## amorphous Si3N4 with 4.3 F and 4.3 NH per nm², band of the N-H stretch of hydrogen-bonded NH bonded to two Si (one mode per cell), 1.2 nm² cell
r²SCAN+rVV10 results
remark: such values missed their lab check in r2SCAN+rVV10; one small patch, and a learned potential made the glass; rough for a hydrogen-bonded group
ν_anh (Morse estimate): 3349 cm⁻¹